a (001)-oriented AgB4O6F surface (C2, #5) (outermost layer O, subsurface BO, from the bulk band edges) was studied in HSE, where its ionization potential equals 7.36 eV.
S on N's site in Mg3BN3 (P63/mmc) (site 2c at 1/3 2/3 0.25, in the growth that favours it most) was studied in r2SCAN with HSE06 band edges (remark: further charges may be stable), where its midgap formation energy equals 0.50 eV.
a (100)-oriented PaPt5 surface (F-43m, #216) (outermost layer a half-occupied layer of Pt, subsurface 2 Pt) was studied in r²SCAN, where its perpendicular relaxation of the outermost platinum atoms away from the slab's central plane equals -0.40 Å.
The O_{i} defect in CaMg3(CO3)4 (R32, #155) (in the growth that favours it most) was studied in r2SCAN with HSE06 band edges (remark: further charges may be stable), where its formation energy (charge 0, Fermi level at VBM) equals 3.60 eV, its formation energy (charge -1, Fermi level at VBM) equals 5.96 eV and its formation energy (charge -2, Fermi level at VBM) equals 9.21 eV.
The v_{Nb}^× defect in Nb4V2Si5 (Ibam, #72) (site 8j at 0.25 0.44 0, Nb-rich) was studied in r²SCAN, where its E_form equals 2.57 eV.
a (10-11)-oriented Sc3IrGa3Si2 surface (P-62m, #189) (outermost layer Ga, subsurface Sc) was studied in r²SCAN, where its E_vac − EF equals 3.69 eV.
Within r2SCAN+rVV10 with HSE06 band edges, V2O5 (Cmcm) (remark: only lower bounds) is found to have an n-type doping limit below the CBM of 0.17 eV.
Interstitial Se in Mg2TeSe (P3m1) (in the growth that favours it most) was studied in r2SCAN+rVV10 with HSE06 band edges, where its formation energy (charge +2, Fermi level at VBM) equals 1.75 eV, its formation energy (charge +1, Fermi level at VBM) equals 1.63 eV, its formation energy (charge 0, Fermi level at VBM) equals 2.15 eV, its formation energy (charge -1, Fermi level at VBM) equals 4.11 eV and its formation energy (charge -2, Fermi level at VBM) equals 5.28 eV.
Within r2SCAN+rVV10, the (10-11) surface of AgSbTe2 (R-3m) (ending in half a plane of Sb over Te) is found to have an E_vac − EF of 4.32 eV.
The (110) surface of MgCdTe2 (Pmc21) (ending in MgCdTe2 over MgCdTe2) was studied in r2SCAN+rVV10, where its perpendicular relaxation of the outermost tellurium atoms away from the slab's central plane equals 0.23 Å, its perpendicular relaxation of the outermost magnesium atoms away from the slab's central plane equals -0.66 Å and its perpendicular relaxation of the outermost cadmium atoms away from the slab's central plane equals -0.70 Å.
Within r²SCAN, a (0001)-oriented Hf3IrCu2Al3 surface (P-62m, #189) (outermost layer Hf3Ir, subsurface Cu2Al3) is found to have an E_vac − EF of 4.52 eV.
The N_{Te} defect in BaAgTeF (P4/nmm, #129) was studied in r2SCAN+rVV10 with HSE06 band edges (remark: further charges may be stable), where its no. of unpaired electrons for defect charge 0 equals 1 and its no. of unpaired electrons for defect charge -1 equals 0.00.
Within HSE, a Hf_{Al}-V_{O} pair in sapphire (Al2O3) (remark: shallow levels aren't counted) is found to have a highest charge state in which the defect is stable of 3 e and a lowest stable charge state of -3 e.
Within r²SCAN, a self-trapped hole polaron in CsSi(P2O7)F (P2_1, #4) is found to have a trapping energy of 0.99 eV, a height of the level above the top of the valence band of 2.39 eV, a lattice deformation energy of 1.40 eV and a hopping activation energy Ea of 0.34 eV.
Within r2SCAN+rVV10 with HSE06 band edges, the S_{Se} defect in ordered MoSe1.5S0.5 (P3m1, #156) (site 1a at 0 0 0.62, in the growth that favours it most) is found to have a formation energy (charge 0, Fermi level at VBM) of -0.03 eV.
Within r²SCAN, a (10-12)-oriented Al5C3N surface (P6_3/mmc, #194) (outermost layer a half-occupied layer of Al, subsurface Al, a half-occupied layer of N, C, a half-occupied layer of Al and Al) is found to have a surface formation energy of 2.23 J/m².
a (001)-oriented CsNH2SO3 surface (P2_1/c, #14) (outermost layer a half-occupied layer of H, subsurface HO) was studied in r²SCAN, where its perpendicular relaxation of the outermost hydrogen atoms away from the slab's central plane equals 0.04 Å.
Within r2SCAN with HSE06 band edges, the H_{i} defect in ordered MgSe0.5S0.5 (R-3m, #166) (remark: further charges may be stable) is found to have a (+1/-1) charge transition level above the VBM of 2.15 eV and a (+1/-1) charge transition level below the CBM of 0.75 eV.
Within r²SCAN, a (100)-oriented CoSbS surface (Pbca, #61) (outermost layer SbS, subsurface Co) is found to have a perpendicular relaxation of the outermost antimony atoms away from the slab's central plane of 0.01 Å and a perpendicular relaxation of the outermost sulfur atoms away from the slab's central plane of -0.09 Å.
Within HSE, a V_{O}-V_{O} pair in rutile (TiO2) (remark: sensitive to the host's soft mode) is found to have a total magnetic moment in charge state 0 of 4 μB.
Within HSE, the Ho_{Zr} defect in CdI2-type ZrSe2 (remark: 4f levels left out) is found to have an acceptor ionization energy (0/-1) of 0.00 eV and a (0/-1) charge transition level below the CBM of 0.96 eV.
Within r²SCAN, H migration by the interstitial mechanism in ZrO2 (P42/nmc) (tetragonal, charge +1) is found to have a ΔEm for 3D migration of 0.36 eV.
Interstitial Te in TlBiTe2 (R-3m) (in the growth that favours it most) was studied in r2SCAN+rVV10 with HSE06 band edges, where its formation energy (charge -2, Fermi level at VBM) equals 3.37 eV.
Er on Cu's site in Cu2S (P43212) was studied in r2SCAN with HSE06 band edges (remark: further charges may be stable; 4f levels left out), where its (+2/0) charge transition level above the VBM equals 1.47 eV and its (+2/0) charge transition level below the CBM equals 0.26 eV.